Simulation summary

Calculations on a Co atom (bonded to 7 C, and to Si of the surface) of intact adsorbed CoCp(CO)2 on dried amorphous SiO2, with strained, exposed Si and 1.4 free OH per nm² (coverage 0.69 per nm²) with PBEsol ΔSCF on r²SCAN+rVV10 geometries (remark: not checked against measurements; one small patch, and a learned potential made the glass; the surface is metastable, as it has a lower form; at best metastable, as a reacted form is lower; less sure for a transition metal in a compound) yield a ΔBE Co 2p3/2 (ref. Co bonded to 7 C in gaseous CpCo(CO)2) of 1.04 eV.
With optB86b-vdW on r²SCAN geometries, we obtain for Sc_Si in Nb1 Si2 (P6_222) (rich limits set by the pure elements or spontaneous vacancies, ignoring other compounds) (remark: not checked against measurements) a Sc impurity formation energy in the Nb-rich limit, referenced to bulk Sc of 0.36 eV and a Sc impurity formation energy in the Si-rich limit, referenced to bulk Sc of 1.16 eV.
Calculations on an O atom (bonded to 3 In; 2.77 Å from the defect) at an O vacancy holding two H (charge 0; as two H on metals; the missing O was bonded to 2 Ga; nearest metals Ga at 1.7 Å, Ga at 1.9 Å, Ga at 2.6 Å, In at 3.4 Å and In at 3.5 Å) in amorphous In-Ga oxide (In:Ga = 1:2) with r2SCAN (remark: such values missed their lab check; a learned potential made the glass; includes a lasting rearrangement of the glass) yield an oxygen-17 quadrupolar coupling C_Q of 5.43 MHz and a ηQ of 0.17.
Calculations on the protolytic elimination of CH4 from Ti(CH3)Cl3 + H2O2 to form Ti(OOH)Cl3 in the gas phase with CCSD(T)//ωB97X-D3(BJ) (remark: the same calculation in ωB97M-V missed its lab check on activation energies; its basis overbinds saddles with such heavy atoms, so the barrier is probably too low) yield a Δ‡H at 298 K (singlet PES, referenced to separated reactants) of 24.5 kJ mol⁻¹.
With LAK ΔSCF on r²SCAN geometries, we obtain for an In atom (with a share of the trapped electrons; neighbours O at 2.15, 2.18, 2.18 and 2.22 Å; nearest metal In at 2.90 Å; 1.77 Å from the defect) at an O vacancy holding one H (charge -1; as H on metal; the missing O was bonded to 4 In; nearest metals In at 1.7 Å, In at 1.8 Å, In at 2.2 Å, In at 2.4 Å and Zn at 3.2 Å) in amorphous In-Ga-Zn oxide (In:Ga:Zn = 5:1:3) (remark: not checked against measurements; a learned potential made the glass; it may ionize in a larger cell; metals trap two of the electrons, and in HSE06 such forms are almost never as stable as charge +1; without the cell's charged background, about 0.2 eV higher per unit of positive charge) an In 3d XPS binding energy shift vs. the mean over In atoms in the defect-free film of -0.30 eV.
Calculations on a short-circuited TiN(111)/Al0.67Sc0.33N(0001)/TiN(111) capacitor with a wurtzite film and Ti-terminated electrodes (8 cation planes thick, ordered alloy with zigzag chains of the rarer cation, rock-salt TiN strained to fit the film, abrupt single-domain model, polarized from bottom to top, with one added N atom in the layer of cation plane 7 from the bottom, one per 55 Å², neutral cell) with PBEsol on r²SCAN+rVV10 geometries (remark: not checked against measurements; the electrode is strained by up to 5.6%; the defect may be spread over several sites) yield a defect formation energy of the additional N, from N2 at 0 K, without corrections of 1.97 eV.
Calculations on a single Se atom on free-standing monolayer h-BN with a four-atom hole (one N and its three neighbours) whose 6 edge atoms are each terminated by one H (at the transition state for passing through) with r²SCAN+rVV10 yield a guest–midplane distance of 0.13 Å, a net Bader charge of selenium of -0.24 e, a magnetic moment of Se inside the projector-augmented-wave sphere of 0.00 μB, a d_min(guest Se–sheet N) of 1.99 Å, a maximum atomic displacement in the sheet of 0.99 Å and a strain energy of the sheet of 1.67 eV.
With r²SCAN ΔSCF on r²SCAN+rVV10 geometries, we obtain for a Si atom (bonded to 4 O, and to N of the surface) of intact adsorbed Si(OEt)4 on bare β-Si3N4(0001) (coverage 0.67 per nm²) (remark: not checked against measurements; the surface is metastable, as it has a lower form; partly dissociated, with a bond stretched by over 18%) a core-level Si 2p3/2 binding-energy shift (relative to Si bonded to 4 O in gaseous Si(OEt)4) of 1.13 eV, an initial-state part of the Si 2p3/2 shift (relative to Si bonded to 4 O in gaseous Si(OEt)4) of 2.50 eV and a final-state (screening) part of the Si 2p3/2 shift (relative to Si bonded to 4 O in gaseous Si(OEt)4) of -1.37 eV.
With binary-encounter-Bethe (BEB) theory on G0W0 levels//ωB97X-D3(BJ), we obtain for gaseous Co(MeCp) (name: (methylcyclopentadienyl)cobalt) (remark: not checked against measurements) a total electron-impact ionization cross section at 50 eV of 19.1 Å², a total electron-impact ionization cross section at 70 eV of 20.3 Å², a total electron-impact ionization cross section at 100 eV of 20.1 Å², a total electron-impact ionization cross section at 200 eV of 16.6 Å², a total electron-impact ionization cross section at 500 eV of 10.3 Å² and a total electron-impact ionization cross section at 1000 eV of 6.38 Å².
With LAK on r²SCAN geometries, we obtain for a Ga atom (bonded to 4 O and 1 H; to 4 O without the defect; 1.87 Å from the defect) at interstitial H (charge -1; as H on metal; nearest metals Zn at 1.6 Å, Ga at 1.9 Å, Ga at 2.9 Å, Ga at 2.9 Å and Ga at 3.0 Å) in amorphous gallium zinc oxide with an atomic Ga:Zn ratio of 2:1 (remark: such values missed their lab check; a learned potential made the glass; usually not the lowest form at this charge) a ⁷¹Ga NMR quadrupolar coupling parameter C_Q of 12.8 MHz.
With RPBE//rev-vdW-DF2, we obtain for CH2CH2OH on Cl/Ru(0001) at an Cl precoverage of 5.9 atoms/nm² (1.02 nm² cell) (remark: the same calculation in rev-vdW-DF2 missed its lab check on clean surfaces) a formation energy referenced to gas-phase CH4, H2O and H2 of 2.75 eV and a change in adsorption energy relative to the clean surface (positive = weaker binding) of 0.25 eV.
Calculations on a free-standing (01-12) film of 8 cation layers cut from α (corundum, R-3c) Al2O3 (indexed on a 4.8 × 4.8 × 13.0 Å cell, with 1 × (3 O replaced by 2 N) on each face per 24 Å² cell) with r²SCAN+rVV10 (remark: not checked against measurements) yield an eff. coordination no., cation layer 1 from the surface, avg. of both faces of 3.9, an eff. coordination no., cation layer 2 from the surface, avg. of both faces of 4.5, an eff. coordination no., cation layer 3 from the surface, avg. of both faces of 5.8 and an eff. coordination no., cation layer 4 from the surface, avg. of both faces of 5.8.